{"compound": "monoclinic gallium oxide", "system": "Ca(Ga)-F(O) pair, energetically preferred configuration in each charge state", "method": "HSE06", "remark": "the supercell may bias an open shell's anisotropy; not checked against measurements", "transition level above the valence band top at a hydrostatic volume change of -1.5% (+1/0) [eV]": 0.450, "transition level above the valence band top at a hydrostatic volume change of +1.5% (+1/0) [eV]": 0.482, "transition level above the valence band top at +2% biaxial strain in the (001) plane (+1/0) [eV]": 0.376, "transition level above the valence band top at -1% strain under uniaxial stress along [100] (+1/0) [eV]": 0.464, "transition level above the valence band top at +1% strain under uniaxial stress along [100] (+1/0) [eV]": 0.458}